Simulation summary

[ωB97M-V/SMD//B3LYP-D4 with no outer waters] [Hf(H₃SiO₄)₂(OH)₂(H₂O)₂]⁰(aq), octahedral, singlet, ligand bound by 2 O, protonated at O ×6; ligand, in any protonation state: silicate: HOMO energy = -10.806 eV, E_LUMO (possibly a diffuse state) = 0.412 eV, implicit solvation energy = -260.4 kJ mol⁻¹, electric dipole moment (μ) = 19.96 D
[ωB97M-V/SMD//B3LYP-D4 with no outer waters] [Cr(CH₃N₅)(OH)(H₂O)₄]²⁺(aq), octahedral, quartet, ligand bound by 1 ring N, protonated at ring N; ligand, in any protonation state: 5-aminotetrazolate: HOMO energy = -9.727 eV, E_LUMO (possibly a diffuse state) = 0.177 eV, implicit solvation energy = -889.3 kJ mol⁻¹, molecular dipole moment referenced to the center of mass = 11.00 D
[ωB97M-V/SMD//B3LYP-D4 with no outer waters] [Au(C₃H₄N₂)(OH)]⁰(aq), linear, singlet, ligand bound by 1 ring N, protonated at ring N; ligand, in any protonation state: pyrazole: HOMO energy = -9.494 eV, E_LUMO (possibly a diffuse state) = 1.089 eV, implicit solvation energy = -81.9 kJ mol⁻¹, electric dipole moment (μ) = 11.43 D
[ωB97M-V/SMD//B3LYP-D4 with no outer waters] aqueous species Ni(C₆H₄O₂)(OH)(H₂O)₃⁻, octahedral, triplet, ligand bound by 2 phenolic O; ligand, in any protonation state: catecholate: HOMO energy = -6.853 eV, E_LUMO (possibly a diffuse state) = 0.720 eV, implicit solvation energy = -329.3 kJ mol⁻¹, molecular dipole moment referenced to the center of mass = 6.74 D
[ωB97M-V/SMD//B3LYP-D4 with no outer waters] aqueous [Cu(NH3)3]⁺, trigonal planar, singlet: HOMO energy = -8.301 eV, E_LUMO (possibly a diffuse state) = 0.702 eV, implicit solvation energy = -218.5 kJ mol⁻¹, molecular dipole moment referenced to the center of mass = 0.37 D
[ωB97M-V/SMD//B3LYP-D4 with no outer waters] Ga(C₂H₄NO₂)₂(H₂O)₂⁺ (aq), octahedral, singlet, ligand bound by 2 amine N and 2 carboxyl O; ligand, in any protonation state: glycinate: HOMO energy = -10.363 eV, E_LUMO (possibly a diffuse state) = 0.449 eV, implicit solvation energy = -483.9 kJ mol⁻¹, molecular dipole moment referenced to the center of mass = 20.48 D
[ωB97M-V/SMD//B3LYP-D4 with no outer waters] [In(C₉H₆NO)(H₂O)₄]²⁺(aq), octahedral, singlet, ligand bound by 1 phenolic O and 1 ring N; ligand, in any protonation state: 8-hydroxyquinolinate (remark: a structure keeps a stray imaginary mode): HOMO energy = -8.131 eV, E_LUMO (possibly a diffuse state) = -0.160 eV, implicit solvation energy = -908.4 kJ mol⁻¹, molecular dipole moment referenced to the center of mass = 20.92 D
[ωB97M-V/SMD//B3LYP-D4 with no outer waters] aqueous [Cr(C3H4N2)(OH)(H2O)4]²⁺, octahedral, quartet, ligand bound by 1 ring N, protonated at ring N; ligand, in any protonation state: pyrazole: HOMO energy = -9.971 eV, E_LUMO (possibly a diffuse state) = 0.230 eV, implicit solvation energy = -871.3 kJ mol⁻¹, molecular dipole moment referenced to the center of mass = 9.88 D
[ωB97M-V/SMD//B3LYP-D4 with no outer waters] CoI(H₂O)₅⁺ (aq), octahedral, spin multiplicity 4: HOMO energy = -8.662 eV, E_LUMO (possibly a diffuse state) = 0.422 eV, implicit solvation energy = -374.6 kJ mol⁻¹, molecular dipole moment referenced to the center of mass = 18.55 D
[ωB97M-V/SMD//B3LYP-D4 with no outer waters] [Hf(C₅H₇O₂)(OH)(H₂O)₄]²⁺(aq), pentagonal bipyramidal, singlet, ligand bound by 2 carbonyl O; ligand, in any protonation state: acetylacetonate: HOMO energy = -9.416 eV, E_LUMO (possibly a diffuse state) = 0.064 eV, implicit solvation energy = -851.0 kJ mol⁻¹, molecular dipole moment referenced to the center of mass = 12.67 D
[ωB97M-V/SMD//B3LYP-D4 with no outer waters] aqueous species MoO₂(O₂)(OH)⁻, roughly trigonal bipyramidal, singlet, ligand bound by 2 O; ligand, in any protonation state: peroxide: HOMO energy = -9.569 eV, E_LUMO (possibly a diffuse state) = 0.735 eV, implicit solvation energy = -259.0 kJ mol⁻¹, molecular dipole moment referenced to the center of mass = 2.88 D
[ωB97M-V/SMD//B3LYP-D4 with no outer waters] aqueous species MoOCl₂(OH)₂(H₂O)⁻, distorted octahedron, spin multiplicity 2: HOMO energy = -8.741 eV, E_LUMO (possibly a diffuse state) = -0.110 eV, implicit solvation energy = -251.0 kJ mol⁻¹, molecular dipole moment referenced to the center of mass = 5.51 D